Simulation summary

Q: What does DFT (r2SCAN) give for a (100)-oriented SrZn2Ge2 surface [P4/nmm] (8.7-Å-thick slab)?
A: The mean nearest-neighbour distance is 2.687 Å, the vertical distance between the film's topmost and bottommost nuclei is 6.870 Å and the minimum interatomic distance is 2.460 Å.

Q: What does r2SCAN+rVV10 give for a (010)-oriented Rb2HOBr surface [P2_1/m] (6.6-Å-thick slab)?
A: The VBM depth below vacuum is 4.63 eV.

Q: What does hybrid DFT (HSE06) give for KInP [P-1] (remark: doubtful)?
A: The electron effective mass is 0.38 m_e.

Q: What does DFT (r2SCAN) give for a (001)-oriented Ti5Ru6Al surface [Immm] (12.9-Å-thick slab)?
A: The density of states N(E) averaged over approximately E_F ± 0.2 eV is 0.484 states/eV per atom.

Q: What does DFT (r2SCAN) give for a (10-10)-oriented LuPtSn surface [P-62m] (19.1-Å-thick slab)?
A: The work function Φ is 3.61 eV.

Q: What does hybrid DFT (HSE06) give for a bromine-for-selenium substitution (next to 1 Ag and 3 Pt) in Pt2AgSe4 [P2/m] (1/16 substitution) (remark: doubtful: it includes the strain energy of another functional's geometry)?
A: The energy of substitution is 1.09 eV.

Q: What does DFT (r2SCAN) give for the (0001) surface of Ta2Co3Au2 [R-3m] (13.3 Å film) (remark: doubtful)?
A: The magnetic moment is 0.31 μB/atom.

Task: estimate the DFT (r2SCAN) result for AuCuSn2 [P-3m1].
Answer: density of states N(E) averaged over approximately E_F ± 0.4 eV 0.312 states/eV per atom

Task: estimate the MACE-MPA-0 (machine-learned potential) result for a (010)-oriented ordered Cd0.5Zn0.5S0.5Se0.5 surface [Pm] (14.1-Å-thick slab).
Answer: specific surface energy 0.24 J/m2

Task: estimate the r2SCAN+rVV10 result for a neutral antimony-on-titanium antisite defect (14-fold site) in Ti6CoSb2 [P-62m] (27-atom supercell, referenced to the pure elements).
Answer: formation energy E_f 0.70 eV

Q: What does DFT (r2SCAN) give for ordered Sn0.75Ge0.25O2 [Pmmm]?
A: The theoretical largest E_g near the Fermi energy is 1.538 eV and the theoretical gap between the highest occupied and lowest unoccupied levels is 1.538 eV.

Task: estimate the hybrid DFT (HSE06) result for a neutral oxygen interstitial in VTiTaO6 [P4_2nm] (supercell of 36 atoms) (remark: doubtful: the result may owe much to the strain of another method's geometry).
Answer: theoretical largest E_g near the Fermi energy 1.317 eV and theoretical gap between the highest occupied and lowest unoccupied levels 0.664 eV

Q: What does DFT (r2SCAN) give for a (001)-oriented InAlTe3 surface [P2_1/c] (11.1-Å-thick slab)?
A: The theoretical lowest direct bandgap is 1.226 eV.

Task: estimate the r2SCAN+rVV10 result for a (100)-oriented CaMnIrGe2 surface [I-4m2] (8.0-Å-thick slab).
Answer: magnetic moment 0.70 μB/atom

Q: What does r2SCAN+SOC give for a tin-for-antimony substitution (site 7 of 8) in ordered In0.75Al0.25Sb [Cm] (1/16 substitution) (remark: doubtful: it includes the strain energy of another functional's geometry)?
A: The energy of substitution is 0.89 eV.

Task: estimate the r2SCAN+SOC result for a (100)-oriented Ag2Cu3 surface [P4/mmm] (9.8-Å-thick slab).
Answer: theoretical E_gap 0.00 eV